DFT results

Compound	System	Theory	Remark	Result
monolayer GaS on a polar monolayer of CuBiP2S6	√3×√3 on 1×1 cells, rotated by 30°, the polar layer strained to fit, as the polar layer's dipole switches from away from GaS to toward it	optB86b-vdW	not checked against measurements	change in energy -0.84 meV/Å²; change in the electrostatic potential step (vacuum above minus below) 0.577 V; change in the mean electrostatic potential at GaS's atoms relative to the polar layer's 0.313 V
monolayer WS2 on a polar monolayer of α-In2Se3-type Al2Se3	2×2 on √3×√3 cells, rotated by 30°, the polar layer strained to fit, as the polar layer's dipole switches from away from WS2 to toward it	optB86b-vdW	not checked against measurements; sensitive to the choice of valence shells	change in energy 0.29 meV/Å²